Computed values

Task: estimate the r2SCAN result for an In atom (bonded to 5 O and 1 H; to 6 O without the defect; 2.03 Å from the defect) at an O vacancy holding one H (charge +1; as H on metal; the missing O was bonded to 2 In, 1 Ga and 1 Zn; nearest metals In at 2.0 Å, Zn at 2.1 Å, In at 2.4 Å, Ga at 3.0 Å and Ga at 3.3 Å) in amorphous InGaZnO_x (In/Ga/Zn molar ratio 1/3/2) (remark: not checked against measurements; a learned potential made the glass; without the cell's charged background, about 0.2 eV higher per unit of positive charge; with the core hole its sign may differ).
Answer: initial-state contribution to the In 1s binding energy shift from the average over In atoms in the defect-free film 0.22 eV and initial-state ΔBE(In 1s) vs. the same atom without the defect 0.52 eV

Q: What does r2SCAN give for an In atom (bonded to 5 O; 3.36 Å from the defect) at interstitial H (charge -1; as a hydroxyl; nearest metals Ga at 2.4 Å, Ga at 2.4 Å, In at 3.0 Å, In at 3.0 Å and Zn at 3.3 Å) in amorphous InGaZnO_x (In/Ga/Zn molar ratio 3/1/1) (remark: not checked against measurements; a learned potential made the glass; metals trap two of the electrons, and in HSE06 such forms are almost never as stable as charge +1; includes a lasting rearrangement of the glass; without the cell's charged background, about 0.2 eV higher per unit of positive charge; with the core hole its sign may differ)?
A: The initial-state contribution to the In 1s binding energy shift from the average over In atoms in the defect-free film is 0.36 eV and the initial-state ΔBE(In 1s) vs. the same atom without the defect is 0.18 eV.

Task: estimate the r2SCAN result for an In atom (bonded to 4 O; to 5 O without the defect; 2.46 Å from the defect) at an O vacancy (charge 0; the missing O was bonded to 2 In, 1 Ga and 1 Zn; nearest metals In at 1.4 Å, Ga at 1.7 Å, In at 2.5 Å, Zn at 2.6 Å and In at 3.5 Å) in amorphous In-Ga-Zn oxide (In:Ga:Zn = 10:1:1) (remark: not checked against measurements; a learned potential made the glass; with the core hole its sign may differ).
Answer: initial-state contribution to the In 1s binding energy shift from the average over In atoms in the defect-free film 0.06 eV and initial-state ΔBE(In 1s) vs. the same atom without the defect 0.27 eV

Task: estimate the r2SCAN result for an In atom (bonded to 5 O; 3.37 Å from the defect) at interstitial H (charge +1; as a hydroxyl; nearest metals Ga at 2.4 Å, In at 2.6 Å, In at 2.7 Å, In at 2.8 Å and In at 3.1 Å) in amorphous In-Ga oxide (In:Ga = 3:1) (remark: not checked against measurements; a learned potential made the glass; without the cell's charged background, about 0.2 eV higher per unit of positive charge; with the core hole its sign may differ).
Answer: initial-state contribution to the In 1s binding energy shift from the average over In atoms in the defect-free film 0.45 eV and initial-state ΔBE(In 1s) vs. the same atom without the defect 0.07 eV